Calculated properties

r2SCAN run on Cu2Ni6V (space group #189) finished: bulk resistivity times mean free path along the axis where the product is largest = 32.1 ×10⁻¹⁶ Ω m²
r2SCAN run on ZnIrLa (space group #62) finished: bulk resistivity times mean free path along the axis where the product is largest = 28.0 ×10⁻¹⁶ Ω m²
r2SCAN run on Al3RuZr2 (space group #194) finished: bulk resistivity times mean free path along the axis where the product is largest = 31.6 ×10⁻¹⁶ Ω m², transport spin polarisation = 13 %
r2SCAN run on W11V5 (space group #123) finished: bulk resistivity times mean free path along the axis where the product is largest = 9.41 ×10⁻¹⁶ Ω m²